When Ga2AlP2As (space group I-4m2) is calculated with PET-OMat-S (machine-learned potential), the Hill shear modulus is 44.73 GPa, the E_VRH is 111.2 GPa, the C11 is 139.4 GPa, the C12 is 26.18 GPa, the C13 is 51.33 GPa and the C33 is 112.2 GPa.
When Si2TeS3 (space group C2) is calculated with PET-OMAD-S (machine-learned potential), the Hill shear modulus is 15.31 GPa, the E_VRH is 37.74 GPa, the maximum phonon frequency at Γ (simulation cell) is 514.5 cm⁻¹, the Poisson's ratio ν_H in the Hill approximation is 0.233, the isotropic aggregate V_P is 3.756 km s⁻¹ and the aggregate shear-wave velocity V_S is 2.217 km s⁻¹.
We ran PET-OMat-S (machine-learned potential) on CuBiHfS4 (space group Imma) and found that its Hill shear modulus is 30.81 GPa, its E_VRH is 79.49 GPa, its Poisson's ratio ν_H in the Hill approximation is 0.290, its isotropic aggregate V_P is 4.127 km s⁻¹, its aggregate shear-wave velocity V_S is 2.244 km s⁻¹ and its θ_D^el is 264.2 K.
When LiTi2IO6 (space group R3) is calculated with GGA-PBEsol, the Hill shear modulus is 51.35 GPa, the E_VRH is 135.7 GPa, the C11 is 197.1 GPa, the C12 is 112.9 GPa and the C13 is 93.44 GPa.
When LaCoIrGe2 (space group I-4m2, No. 119) is calculated with PET-OMat-S (machine-learned potential), the Hill shear modulus is 64.45 GPa, the E_VRH is 162.8 GPa, the C11 is 201.8 GPa, the C12 is 75.90 GPa, the C13 is 82.48 GPa and the C33 is 152.0 GPa.
When Mn3Pd2 (space group P4/mmm, No. 123) is calculated with PET-OMat-S (machine-learned potential) (remark: not the ground state), the Hill shear modulus is 48.99 GPa, the E_VRH is 130.0 GPa, the C11 is 173.7 GPa, the C12 is 79.83 GPa, the C13 is 114.3 GPa and the C33 is 165.4 GPa.
We ran GGA-PBEsol on Ba2AuAs (space group Fm-3m, No. 225) and found that its Hill shear modulus is 23.63 GPa, its E_VRH is 59.54 GPa, its C11 is 78.66 GPa, its C12 is 22.71 GPa and its C44 is 21.10 GPa.
When NaLiSe (space group P4/nmm, No. 129) is calculated with PET-OMat-S+D3(BJ) (machine-learned potential), the Hill shear modulus is 24.21 GPa, the E_VRH is 58.78 GPa, the C11 is 76.20 GPa, the C12 is 6.75 GPa, the C13 is 19.62 GPa and the C33 is 63.91 GPa.
When Cu2ZnI4 (space group I-42m) is calculated with PET-MAD-S 1.6 (machine-learned potential), the Hill shear modulus is 12.51 GPa, the E_VRH is 31.99 GPa, the C11 is 32.86 GPa, the C12 is 17.65 GPa, the C13 is 20.24 GPa and the C33 is 35.48 GPa.
We ran PET-OMat-S (machine-learned potential) on ScRuNiIn (space group F-43m, No. 216) and found that its Hill shear modulus is 60.54 GPa, its E_VRH is 158.5 GPa, its C11 is 199.5 GPa, its C12 is 107.3 GPa, its C44 is 72.65 GPa and its Poisson's ratio ν_H in the Hill approximation is 0.309.
We ran SevenNet-l3i5 (machine-learned potential) on HfTiNbC3 (space group I4mm, No. 107) and found that its Hill shear modulus is 171.7 GPa, its E_VRH is 422.5 GPa, its C11 is 487.9 GPa, its C12 is 194.8 GPa, its C13 is 109.7 GPa and its C33 is 544.4 GPa.
We ran MACE-MPA-0 (machine-learned potential) on Ce3GaN (space group Pm-3m, No. 221) and found that its Hill shear modulus is 31.94 GPa, its E_VRH is 83.18 GPa, its C11 is 128.5 GPa, its C12 is 40.76 GPa, its C44 is 25.78 GPa and its Poisson's ratio ν_H in the Hill approximation is 0.302.
We ran SevenNet-0 (machine-learned potential) on K2NbRuO6 (space group Fm-3m, No. 225) and found that its Hill shear modulus is 87.46 GPa, its E_VRH is 223.9 GPa, its C11 is 315.4 GPa, its C12 is 96.66 GPa, its C44 is 75.28 GPa and its Poisson's ratio ν_H in the Hill approximation is 0.280.
We ran PET-OMat-S (machine-learned potential) on BaRhCoAs2 (space group I-4m2) and found that its Hill shear modulus is 26.24 GPa, its E_VRH is 69.01 GPa, its C11 is 111.0 GPa, its C12 is 18.76 GPa, its C13 is 54.26 GPa and its C33 is 83.12 GPa.
When Mn3FeCo2Ni2 (space group C222) is calculated with PET-OMat-S (machine-learned potential), the Hill shear modulus is 102.2 GPa, the E_VRH is 258.6 GPa, the maximum phonon frequency at Γ (simulation cell) is 274.8 cm⁻¹, the enthalpy of mixing ΔH_mix from the I-4m2 end members Mn2CoNi and Fe2CoNi is 11.49 meV/atom, the Poisson's ratio ν_H in the Hill approximation is 0.265 and the isotropic aggregate V_P is 6.123 km s⁻¹.
When ordered GeS0.8Te0.2 (space group R-3m, No. 166) is calculated with GGA-PBEsol, the Hill shear modulus is 49.46 GPa, the E_VRH is 119.4 GPa, the C11 is 130.3 GPa, the C12 is 30.22 GPa, the C13 is 45.63 GPa and the C33 is 108.0 GPa.
We ran r²SCAN on ordered Ga0.4Al0.6P (space group Imm2, No. 44) and found that its Hill shear modulus is 54.41 GPa, its E_VRH is 135.8 GPa, its Poisson's ratio ν_H in the Hill approximation is 0.248, its Vickers hardness (empirical model) is 8.215 GPa and its isotropic aggregate V_P is 7.290 km s⁻¹.
We ran rVV10 on HfWS2Te2 (space group P-6m2, No. 187) and found that its Hill shear modulus is 22.88 GPa, its E_VRH is 58.39 GPa, its C11 is 130.4 GPa, its C12 is 40.81 GPa, its C13 is 14.54 GPa and its C33 is 47.81 GPa.
We ran PET-OMAD-S (machine-learned potential) on ScZrRhCu (space group F-43m) and found that its Hill shear modulus is 40.27 GPa, its E_VRH is 109.5 GPa, its C11 is 170.6 GPa, its C12 is 109.6 GPa, its C44 is 48.48 GPa and its Poisson's ratio ν_H in the Hill approximation is 0.359.
We ran SevenNet-l3i5 (machine-learned potential) on AuZnGe (space group F-43m, No. 216) and found that its Hill shear modulus is 2.76 GPa, its E_VRH is 8.18 GPa, its C11 is 81.92 GPa, its C12 is 79.27 GPa, its C44 is 4.48 GPa and its Poisson's ratio ν_H in the Hill approximation is 0.483.
We ran PET-OMAD-S (machine-learned potential) on Be2Si2Bi3Sb (space group C2, No. 5) and found that its Hill shear modulus is 28.95 GPa, its E_VRH is 73.12 GPa, its Poisson's ratio ν_H in the Hill approximation is 0.263, its isotropic aggregate V_P is 3.704 km s⁻¹, its aggregate shear-wave velocity V_S is 2.100 km s⁻¹ and its θ_D^el is 234.6 K.
When Li3Cu (space group Fm-3m) is calculated with MACE-MPA-0 (machine-learned potential), the Hill shear modulus is 6.44 GPa, the E_VRH is 17.64 GPa, the C11 is 23.17 GPa, the C12 is 22.38 GPa, the C44 is 19.60 GPa and the Poisson's ratio ν_H in the Hill approximation is 0.370.
When HfV2N (space group P4/nmm, No. 129) is calculated with PET-OMat-S (machine-learned potential), the Hill shear modulus is 81.47 GPa, the E_VRH is 215.3 GPa, the C11 is 332.6 GPa, the C12 is 157.0 GPa, the C13 is 128.1 GPa and the C33 is 319.4 GPa.
We ran GGA-PBEsol on In2Al4N3P3 (space group Cm) and found that its Hill shear modulus is 52.72 GPa, its E_VRH is 136.8 GPa, its maximum phonon frequency at Γ (simulation cell) is 717.4 cm⁻¹, its Poisson's ratio ν_H in the Hill approximation is 0.298, its Vickers hardness (empirical model) is 7.960 GPa and its isotropic aggregate V_P is 6.789 km s⁻¹.